- cadmoselite (cadmium(II) selenide), Hf atom occupying a Cd lattice site: DD-RSH-CAM (remark: a further charge may be stable) most positive stable charge 2 e, minimum stable charge state 0.00 e
- polar orthorhombic hafnium(IV) oxide [Pca21], K interstitial: DD-RSH-CAM (remark: the carriers may be the host's own; a lower state may be missing; a further charge may be stable; this method missed its lab check) most positive stable charge 1 e, minimum stable charge state 0.00 e
- B-Ta2O5 [C2/c], Y on Ta's site: r²SCAN with HSE06 band edges (remark: a further charge may be stable) most positive stable charge 0.00 e, minimum stable charge state -2 e
- Al7BN8 [Cm], Be atom occupying a B lattice site, an ordered alloy: HSE06 (remark: a further charge may be stable; not checked against measurements) most positive stable charge 0.00 e, minimum stable charge state -1 e